DFT results

At the HSE06 + SOC level, electron transport in tetragonal Sn2ZnCdCu4S8 (P-42m) shows a maximum PF/τ at 600 K with a Seebeck coefficient of at least 100 μV/K in magnitude of 4.3 ×10¹⁰ W/(m K² s) and a maximum PF/τ at 900 K with a Seebeck coefficient of at least 100 μV/K in magnitude of 8.9 ×10¹⁰ W/(m K² s).
At the r²SCAN level, TaSb3O8 (Pc) shows a longitudinal e_max of 1.31 C/m2, a maximum longitudinal piezoelectric coefficient d33* of 9.3 pC/N, a maximum shear piezoelectric charge constant of 13.3 pC/N, a magnitude of the hydrostatic piezoelectric coefficient dh of 12.3 pC/N, a largest longitudinal piezoelectric voltage constant of 34.7 mV m/N and a largest squared thickness coupling factor of 3.7 %.
According to r²SCAN, tetragonal MgKP (P4/nmm) has a NN Mg–P separation of 2.63 Å and a NN K–P separation of 3.41 Å.
According to r²SCAN + SOC, electrons in CaAu2GeSe4 (I222) has a Seebeck coefficient S at T = 900 K and doping concentration 1e+18 cm⁻³ of -597 uV/K, a Seebeck coefficient S at T = 900 K and doping concentration 1e+19 cm⁻³ of -406 uV/K, a Seebeck coefficient S at T = 900 K and doping concentration 1e+20 cm⁻³ of -218 uV/K and a Seebeck coefficient S at T = 900 K and doping concentration 1e+21 cm⁻³ of -85 uV/K.
At the HSE06 + SOC level, holes in tetragonal YOF (P4/nmm) shows a Seebeck coefficient S at T = 600 K and doping concentration 1e+18 cm⁻³ of 833 uV/K, a Seebeck coefficient S at T = 600 K and doping concentration 1e+19 cm⁻³ of 635 uV/K, a Seebeck coefficient S at T = 600 K and doping concentration 1e+20 cm⁻³ of 437 uV/K and a Seebeck coefficient S at T = 600 K and doping concentration 1e+21 cm⁻³ of 239 uV/K.
According to r²SCAN, monoclinic niobia (C2) has a frequency ω of the strongest infrared-active mode of 409 cm-1, a band strength A of the most intense IR absorption of 2908 km/mol, a total infrared intensity of 9555 km/mol and a highest LO frequency of the IR-active modes of 834 cm-1.
According to r²SCAN, monoclinic thulium orthoniobate (C2/c) (calculated at 300 K) has a κph of 5.2 W m-1 K-1, a κL (isotopically pure) of 5.2 W m-1 K-1, a lattice thermal conductivity at a grain size of 100 nm of 3.8 W m-1 K-1, a lattice thermal diffusivity of 2.0 mm²/s, a volumetric specific heat at constant volume of 2.65 MJ/(m³ K) and a heat-capacity-weighted mean anharmonic linewidth relative to frequency (%) of 2.4.
At the r²SCAN and HSE06 level, monoclinic europium aluminium borate (C2) (remark: signs depend on the cell's orientation) shows a piezoelectric strain tensor component d14 of 40.1 pC/N, a piezoelectric strain tensor component d16 of 2.5 pC/N, a piezoelectric strain tensor component d21 of -8.0 pC/N, a piezoelectric strain tensor component d22 of 9.1 pC/N, a piezoelectric strain tensor component d23 of -1.1 pC/N and a piezoelectric strain tensor component d25 of 7.4 pC/N.
According to r²SCAN + SOC, electron transport in tetragonal ordered PtSe0.5S0.5 (P-4m2) (remark: The undoped crystal's own electrons and holes change the coefficient by 10 μV/K or more up to 10¹⁹ per cm³ at 600 K and up to 10¹⁹ at 900 K, and the second set's often at heavier doping and lower temperature too. Those values hang on the gap, and on giving electrons and holes the same relaxation time. r2SCAN usually makes a gap too narrow. HSE06 gives these bands a gap of 1.38 eV) has a maximum PF/τ at room temperature with a Seebeck coefficient of at least 100 μV/K in magnitude of 4.4 ×10¹⁰ W/(m K² s) and a maximum PF/τ at 600 K with a Seebeck coefficient of at least 100 μV/K in magnitude of 24 ×10¹⁰ W/(m K² s).
According to r²SCAN, MnScAlS4 (Imma) has a 1D u_rms(Mn) at 298 K of 0.112 Å, a 1D u_rms(Sc) at 298 K of 0.091 Å, a 1D u_rms(Al) at 298 K of 0.085 Å and a 1D u_rms(S) at 298 K of 0.089 Å.
At the r²SCAN+U level, tetragonal CrBiGeO6 (P42nm) (calculated at 300 K) shows a frequency ω at which the normalized cumulative κL reaches 50% of 73 cm-1 and a frequency ω at which the normalized cumulative κL reaches 90% of 162 cm-1.
According to r²SCAN+U+rVV10, cubic cesium sodium iron chloride (calculated at 300 K) has a frequency at which the normalised accumulated lattice thermal conductivity for 100 nm crystallites reaches 50% of 40 cm-1 and a frequency at which the normalised accumulated lattice thermal conductivity for 100 nm crystallites reaches 90% of 185 cm-1.